Computed values

Q: What does TASK give for vacant O site near the boundary between non-crystalline HfO$_{2}$ and non-crystalline In$_{2}$O$_{3}$ (z = 6.5 Å into a-In$_{2}$O$_{3}$ (z = 0 at interface 1), bonding neighbors: 4 In) (remark: one site in one model; the glass itself may hold the carrier; a lower structure may be missing; the same calculation in HSE06 missed its lab check)?
A: The +2/0 CTL referenced to the VBM of amorphous In$_{2}$O$_{3}$ is 1.97 eV.